Simulation summary

| compound | space group | method | lowest ω_opt(Γ) (< 0 if imaginary) [cm-1] |
|---|---|---|---|
| ordered TiSi0.75Ge0.25 | P2/m, #10 | PET-OMat-S (machine-learned potential) | 81.41 |